Simulation summary

Calculations on an O atom (bonded to 1 In and 2 Ga; 3.01 Å from the defect) at interstitial H (charge -1; as H on metal; nearest metals Ga at 1.6 Å, Ga at 1.9 Å, Ga at 2.6 Å, Ga at 2.9 Å and Ga at 3.0 Å) in amorphous In-Ga oxide (In:Ga = 1:5) with HSE06 on r²SCAN geometries (remark: such values missed their lab check; a learned potential made the glass; usually not the lowest form at this charge) yield an electric quadrupole coupling constant C_Q of the O-17 nucleus of 6.22 MHz. With r²SCAN+rVV10 on rev-vdW-DF2 geometries, we obtain for an ordered monolayer of the amine C4H11N (R-NH2 → RNH2*, R = butyl) on pristine (0001) facet of Re (5.08 molecules per nm², 1 per cell) (remark: this kind of calculation missed its lab check; such changes were mostly too negative) a work function shift relative to the uncoated surface of -3.20 eV. With r²SCAN+rVV10, we obtain for the band of the rock of CH3 bonded to C (mixed with the skeletal bend at CH bonded to two C and O; the 5th highest in wavenumber of 5 such; 2 modes per cell) at the reacting site after the step O-H* + Hf(OiPr)4 → O-Hf(OiPr)3* + iPrOH on OH-terminated α-cristobalite SiO2(101) with 4.9 single Si-OH groups per nm² (1.6 nm² cell) (remark: the product may have lower forms; less sure, as it couples to atoms that were held) a relative contribution of the named vibration to the band of 40 %. Calculations on the metathesis reaction RuOF4 + GeH4 → RuH(O)F3 + GeH3F in the gas phase with PW6B95-D3(BJ) on a saddle from the learned potential OrbMol-v2 (remark: not checked against measurements; DFT didn't confirm this saddle) yield a singlet transition-state energy without ZPE relative to the free reactants of 23.1 kJ mol⁻¹.